Computed values

## tetragonal Ba₅P₂OSe [P4/mmm]
HSE06 results
elastic modulus C33: 75.80 GPa
elastic modulus C44: 20.31 GPa
Poisson's ratio (Voigt–Reuss–Hill average): 0.256
polycrystalline longitudinal sound velocity: 3.943 km/s
aggregate shear-wave velocity VS: 2.259 km/s
ΘD (elastic): 231.6 K

## tetragonal Ca₂Pd₃AgSn₄ [P-4m2]
LAK results
remark: doubtful: the k-mesh, or the interpolation on it, may be too coarse
density of states within about 0.2 eV of the Fermi energy: 0.406 states/eV per atom

## hexagonal Ta₆FeAl₂ [P-62m]
r2SCAN results
atomic volume: 16.7 Å³/atom

## monoclinic Cu₄ZnCdSn₂S₈ [C2], under biaxial strain of -2% in the (001) plane
HSE06 results
atomic volume: 20.4 Å³/atom

## triclinic PbFe₄As₁₀O₂₂ [P-1], under biaxial strain of -0.5% in the (001) plane
LDA results
remark: not the ground state
net spin moment: 0.54 μB per atom

## tetragonal BiZnSbO [P4/nmm]
MACE-MPA-0 (machine-learned potential) results
remark: without LO-TO splitting
top zone-centre optical mode: 311 cm⁻¹

## HfAgZn2 [Fm-3m]
RPA@r2SCAN results
formation enthalpy: -0.04 eV per atom

## tetragonal Li₈Pb [I4/mmm], fixed Li₈Ge cell
HSE06 results
density of states within about 0.2 eV of the Fermi energy: 0.288 states/eV per atom

## monoclinic Ca₂MgMoO₆ [C2/m]
PBE0 results
computed E_gap: 4.48 eV

## hexagonal RbTlSc₂Se₄ [P-6m2]
HSEsol results
effective mass of electrons: 0.69 m0

## Pt3CuGe6 [R-3m], +1% uniaxial strain along [0001]
PBEsol results
density of states within about 0.2 eV of the Fermi energy: 0.340 states/eV per atom
energy relative to the unstrained structure: 0.867 meV atom⁻¹
tension-positive uniaxial stress: 1.623 GPa

## tetragonal Ba₅SrLa₂Cd₈ [I4/mmm]
HSE12 results
atomic volume: 36.0 Å³/atom

## Nb7Ge [I4/mmm]
PBEsol results
density of states within about 0.2 eV of the Fermi energy: 1.099 states/eV per atom

## InGa5AsSb5 [P3m1], +2.4% uniaxial strain along [0001]
PBEsol results
energy relative to the unstrained structure: 4.483 meV atom⁻¹
tension-positive uniaxial stress: 2.217 GPa

## triclinic C₁₀H₁₆N₂O₂ [P-1], at a pressure of 1.5 GPa
HISS results
computed E_gap: 4.42 eV

## tetragonal Ca₂Nb₂Ni₁₁Pd [I4/mmm]
BEEF-vdW results
density of states within about 0.4 eV of the Fermi energy: 0.837 states/eV per atom